Task: estimate the r2SCAN result for tetragonal Sn₂Ni₂Er [P4/nmm].
Answer: calculated density 9.21 g/cm^3 and electronic DOS g(EF) 0.522 per eV per atom

Task: estimate the PBEsol result for orthorhombic Al₆Zr [Cmmm].
Answer: calculated density 3.60 g/cm^3 and electronic DOS g(EF) 0.37 per eV per atom

Q: What does r2SCAN give for hexagonal AlMg₃Ca₃Si₂ [P6̄2m]?
A: The calculated density is 2.16 g/cm^3, the formation energy with respect to competing phases is 27 meV per atom, the cohesion energy is 3.09 eV/atom and the electronic DOS g(EF) is 0.31 per eV per atom.

Task: estimate the r2SCAN result for tetragonal SnMo₄ [P4/nmm].
Answer: calculated density 9.50 g/cm^3, cohesion energy 5.04 eV/atom and electronic DOS g(EF) 0.595 per eV per atom